First-principles data

Q: What does r2SCAN on HSE06 geometries give for a defect pair of substitutional beryllium on the silicon site and substitutional phosphorus on the silicon site (Be_Si–P_Si) in 4H-SiC (4H polytype, charge 0, spin 1/2, on the hexagonal site of Si and the quasi-cubic site of Si, about C1 symmetry, nucleus: Si with 4 C at 1.86 to 1.90 Å, 1.86 Å from the atom with the most spin, the highest in isotropic coupling's size of 3 such) (remark: the isotropic part lacks core polarization)?
A: The ²⁹Si isotropic hf coupling (A_xx + A_yy + A_zz)/3 is 26.8 MHz and the ²⁹Si anisotropic hyperfine parameter b (with A∥ = a + 2b) is -1.00 MHz.